DFT results

Task: estimate the DFT-HSE06 result for interstitial Fe in monoclinic HfO2 in P21/c (charge +1, spin 3/2, about Ci symmetry, nucleus: Hf with 7 O at 2.08 to 2.26 Å and 1 Fe at 2.48 Å, 2.48 Å from the atom with the most spin, mean of 2 alike) (remark: hardly checked against measurements for such a metal; the isotropic part lacks core polarization).
Answer: ¹⁷⁷Hf principal hyperfine coupling constant (smallest in magnitude) -5.40 MHz, ¹⁷⁷Hf HFC principal value Aii (second largest in magnitude) -5.79 MHz and ¹⁷⁷Hf A-tensor eigenvalue of largest magnitude -7.18 MHz